Computed values

compound  case  method  remark  initial-state O 1s core-level shift (CLS) from the mean O binding energy in the defect-free film [eV]  initial-state O 1s core-level shift (CLS) from the same atom's binding energy in the pristine structure [eV]
a-InGaZnO4 at a low density of 5.53 g/cm³  O atom (bonded to 2 In and 2 Zn; 2.95 Å from the defect) at an O vacancy holding one H (charge -1; as H on metal; the missing O was bonded to 1 In and 2 Ga; nearest metals Ga at 1.6 Å, In at 2.3 Å, Ga at 2.6 Å, Zn at 3.5 Å and Ga at 3.5 Å)  r²SCAN  not checked against measurements; a learned potential made the glass; metals trap two of the electrons, and in HSE06 such forms are almost never as stable as charge +1; includes a lasting rearrangement of the glass; without the cell's charged background, about 0.2 eV higher per unit of positive charge; with the core hole its sign may differ  -0.49  -0.02